{"compound": "Th2S2SeH2", "space_group": "R-3m", "method": "optB86b-vdW", "remark": "doubtful: it includes the strain energy of another functional's geometry", "formation energy per atom [eV atom⁻¹]": -1.5}